BeTe (space group F-43m) (at 4 GPa) was studied in PBEsol, where its Poisson's ratio ν$_H$ in the Hill approximation equals 0.258, its longitudinal sound velocity v$_l$ (polycrystalline) equals 4.988 km/s, its isotropic aggregate V$_S$ equals 2.850 km/s and its Debye temperature (elastic) equals 342.9 K.